{"compound": "3R-copper indium oxide", "system": "(10-10) slab, 5.8 Å slab", "method": "SevenNet-l3i5 (machine-learned potential)", "surface energy γ [J/m^2]": 1.07}
{"compound": "Mn3Ir", "space_group": "P6_3/mmc", "system": "(0001) slab, 8.0 Å slab", "method": "vdW-DF-cx", "remark": "doubtful: it includes the strain energy of another functional's geometry", "surface energy γ [J/m^2]": 3.22}
{"compound": "ordered Ge0.5Si2.5N4", "space_group": "Pm", "system": "In_Si center (site 4 of 5), 1 out of 10", "method": "HSE06", "remark": "doubtful", "maximum local spin moment [Bohr magnetons]": 0.262}
{"compound": "V2TaMoSi4", "space_group": "Pmm2", "system": "Zr_V center (next to 6 Si, 4 Ta and 2 V), 25% Zr substitution", "method": "PBEsol", "D(E) averaged from about 0.4 eV below to about 0.4 eV above E_F [states/eV per atom]": 0.578}